Simulation summary

- monoclinic HfO2 in P21/c, F on O's site next to In on Hf's site, charge -2, on the O site with 3 Hf at 2.04 to 2.14 Å: r2SCAN meta-GGA (remark: such values missed their lab check, which had only other elements; the frozen core may make Hf's shifts 10 to 20% too large) initial-state Hf 4f binding-energy shift from the perfect crystal (one atom 2.2 Å from the defect's centre, the lower in value of 2 sorts there) -0.22 eV, initial-state Hf 4f binding-energy shift from the perfect crystal (one atom 2.2 Å from the defect's centre, the higher in value of 2 sorts there) -0.13 eV, initial-state Hf 4f binding-energy shift from the perfect crystal (one atom 3.3 Å from the defect's centre) -0.20 eV, initial-state Hf 4f binding-energy shift from the perfect crystal (one atom 4.4 Å from the defect's centre) -0.52 eV